Calculations on Sb4Al3PAs6 in R3m with GGA-PBEsol (remark: doubtful: it relaxed to a cell whose proportions differ from the given one's by over 8%) yield a lowest q = 0 optical phonon frequency ν_opt (minus sign if imaginary) of -26.65 cm⁻¹. With LDA, we obtain for ZrAlC2 in P4/mmm a lowest q = 0 optical phonon frequency ν_opt (minus sign if imaginary) of 77.90 cm⁻¹. Calculations on Cu2ScAlS3Se in P1 with GGA-PBEsol yield a lowest q = 0 optical phonon frequency ν_opt (minus sign if imaginary) of 63.05 cm⁻¹, a relative permittivity εr (electronic contribution, averaged over directions) of 8.455 and a long-wavelength refractive index n∞ averaged over polarisation directions of 2.908. Calculations on NbS in Pm-3m with HSE yield a lowest q = 0 optical phonon frequency ν_opt (minus sign if imaginary) of -77.02 cm⁻¹. Calculations on Zr6WPt in I4/mmm (-2.4% uniaxial strain parallel to [110]) with GGA-PBEsol yield a lowest q = 0 optical phonon frequency ν_opt (minus sign if imaginary) of 98.54 cm⁻¹. Calculations on Ca2PdSe in R-3m with r²SCAN yield a lowest q = 0 optical phonon frequency ν_opt (minus sign if imaginary) of 92.04 cm⁻¹, an orientation-averaged phonon thermal conductivity at 300 K of 1.904 W/mK, a basal-plane (⊥ c) lattice thermal conductivity at T = 300 K of 1.747 W/mK, a c-axis lattice thermal conductivity at 300 K of 2.217 W/mK and a mean phonon thermal conductivity κph at 300 K, excluding phonon-isotope scattering of 1.933 W/mK. Calculations on CsNS3 in R3m (constrained to the FrNS3 lattice) with GGA-PBEsol yield a lowest q = 0 optical phonon frequency ν_opt (minus sign if imaginary) of 59.06 cm⁻¹. With Stillinger-Weber (force field), we obtain for Zn6S3Se2Te in R3m a lowest q = 0 optical phonon frequency ν_opt (minus sign if imaginary) of 37.92 cm⁻¹.